First-principles data

When FeCo5 (Cmmm) is calculated with mBEEF, the net magnetic moment μ is 1.96 μB/atom.